Simulation summary

Task: estimate the HSEsol result for orthorhombic Al4 As1 P1 Sb2 (space group Pmm2).
Answer: theoretical band gap 1.54 eV

As measured, unstrained MoRh (phase not stated) has a band gap of 0 eV (a metal, no gap).
Task: estimate the HISS result for B19 MoRh (space group Pmma) (+2.4% strain along [010], no Poisson relaxation).
Answer: theoretical band gap 0.00 eV

Q: What does RS-DDH+SOC give for rhombohedral Ca1 Cl6 Li2 Mg1 (space group R3)?
A: The theoretical band gap is 8.61 eV.

Task: estimate the HSE result for monoclinic Ge1 Pb1 Se2 Sn2 Te2 (space group Pm).
Answer: theoretical band gap 0.60 eV

Task: estimate the MS2 result for WO2 (space group Fm-3m) (at 15 GPa).
Answer: theoretical band gap 0.00 eV

Q: What does GGA-PBEsol give for tetragonal P1 Sr1 Zn2 (space group I-4m2) (constrained to the SrAu2P lattice)?
A: The theoretical band gap is 0.00 eV.

Q: What does DD-RSH-CAM give for cubic F3 Sn1 (space group Fm-3m)?
A: The theoretical band gap is 6.43 eV.

Task: estimate the LDA result for triclinic Co1 Ir1 Sc8 (space group P-1).
Answer: theoretical band gap 0.00 eV

Task: estimate the HSE result for rhombohedral ordered Mg0.4Cd0.6S (space group R3m).
Answer: theoretical band gap 2.70 eV

Q: What does GGA-PBEsol give for tetragonal Ca1 Ga1 Zr1 (space group P4/nmm)?
A: The theoretical band gap is 0.00 eV.

Task: estimate the HISS result for Mg5ZnS2Te4 (space group Cm).
Answer: theoretical band gap 2.90 eV

Q: What does AK13 give for cubic Ag3As (trisilver arsenide) (space group Pm-3m)?
A: The theoretical band gap is 1.99 eV.

Task: estimate the BEEF-vdW result for trigonal Al2 Ba1 Hg2 Sc1 (space group P-3m1).
Answer: theoretical band gap 0.00 eV

Task: estimate the DD-r²SCANH+SOC result for rhombohedral ordered K0.2Na0.8Br (space group R-3m) (constrained to the KNa4Cl5 lattice).
Answer: theoretical band gap 7.49 eV

Task: estimate the r²SCAN+SOC result for trigonal Ca2 Cu3 (space group P-3m1).
Answer: theoretical band gap 0.00 eV

Task: estimate the HSE result for TaGaB (space group P21/m).
Answer: theoretical band gap 0.00 eV

Task: estimate the r²SCANh result for rhombohedral ordered Hg0.25Mg0.75S (space group R3m).
Answer: theoretical band gap 2.24 eV

Q: What does HSE give for Ba2CaSnSe3S (space group Pm)?
A: The theoretical band gap is 2.22 eV.

Q: What does PBEsol+D3 give for tetragonal Ga1 Li2 Te4 Tl1 (space group I-4) (+2% strain along [001], no Poisson relaxation)?
A: The theoretical band gap is 0.96 eV.

Task: estimate the SCAN result for La2AlInO6 (space group R-3).
Answer: theoretical band gap 4.93 eV

Task: estimate the GGA-PBEsol result for monoclinic Ba4 Br1 I4 P1 (space group C2/m) ((100)-plane biaxial strain: -1.6%).
Answer: theoretical band gap 1.46 eV

Q: What does DSH give for CsLaTe2 (space group R3m)?
A: The theoretical band gap is 2.84 eV.

Task: estimate the HSE result for orthorhombic Nb3 W5 (space group Pmm2).
Answer: theoretical band gap 0.00 eV

Q: What does LDA (VWN) give for Hf2Pt2Se7Te (space group P3m1) (at 2 GPa)?
A: The theoretical band gap is 0.00 eV.